First-principles data

Compound & Symmetry & Method & Remark & Result \\
\hline
Rb$_2$GeBr$_2$Cl$_2$ & I4/mmm, #139 & r²SCAN+rVV10 & - & lowest Γ-point optical vibrational wavenumber -17 1/cm; highest zone-centre vibrational frequency including the LO shift 220 1/cm \\
AlNbTi & P6$_3$/mmc, #194 & r2SCAN & - & electrical resistivity at 300 K 28 μΩ·cm \\
AgPtPdH & P3m1, #156 & r²SCAN+rVV10 & - & volume per atom 12 Å^3/atom \\
Nb$_2$Cs$_3$Cl$_{15}$ & P-1, #2 & r²SCAN+rVV10 & - & volume per atom 30 Å^3/atom \\
ScMoB4 & Immm & r2SCAN & - & ω$_{log}$ (r2SCAN) 32.7 meV; clean-limit London penetration depth (r2SCAN) 42 nm; clean-limit coherence length (r2SCAN) 368 nm; relative spread of the superconducting gap Δ$_k$ across the Fermi surface in r2SCAN 109 %; r2SCAN-calculated λ × mean-squared phonon energy 1048 meV² \\
BiBr$_3$ & C2/m, #12 & DD-RSH-CAM with spin-orbit coupling & - & calculated electronic band gap 3.3 eV \\
Zn$_2$Se$_4$O$_9$ & C2, #5 & r²SCAN+rVV10 & - & volume per atom 13 Å^3/atom \\
AuBiO$_2$ & C2/m, #12 & r2SCAN & - & formation enthalpy -0.8 eV atom⁻¹ \\
GeAs$_2$ & Pmc2$_1$, #26 & r²SCAN with independent particles and optB86b-vdW's gap, where absorption reaches 1 per μm & by direct transitions alone, 0.24 eV above the indirect gap & photon energy at which the absorption coefficient reaches 1 μm⁻¹ 1.09 eV \\
RhCoLi$_2$S$_4$ & P2/m, #10 & r2SCAN & - & volume per atom 15 Å^3/atom \\
CsAgH2 & R-3m & r²SCAN+rVV10 & - & volume per atom 29 Å^3/atom \\
ZrBeO$_3$ & R-3c, #167 & r2SCAN & - & density ρ 4.62 g cm⁻³; E$_{compound}$ − E$_{competing}$ phases 145 meV/atom; cohesive energy 6.89 eV atom⁻¹ \\